DFT results

Si substituting for C close to the interface between SiO₂ and 4H-SiC(112̄0), 6.8 Å into the 4H-SiC from interface 2, at a site bonded to 4 Si
functional: HSE06
remark: one site in one model; this method missed its lab check
optical transition level for charge +1 → 0 above E_V of 4H-SiC: 0.65 eV
E_rel (q: +1 → 0, after the vertical transition): 0.38 eV
optical transition level for charge 0 → +1 above E_V of 4H-SiC: -0.03 eV
E_rel (q: 0 → +1, after the vertical transition): 0.30 eV
ΔQ (+1/0): 0.9 amu^½ Å